{"compound": "hexagonal La2O3", "space_group": "P-3m1, #164", "system": "hafnium dopant on a lanthanum site next to a vacancy on the lanthanum sublattice, charge -1, spin 1/2, about C1 symmetry, nucleus: La with 7 O at 2.35 to 2.77 Å, 2.5 Å from the atom with the most spin", "method": "DD-PBE0 on HSE06 geometries", "remark": "this charge is never the stable one; not fully relaxed; the isotropic part lacks core polarization", "isotropic ¹³⁹La hyperfine coupling a [MHz]": 36.8, "axial ¹³⁹La hyperfine coupling b (A∥ = a + 2b) [MHz]": 17.0}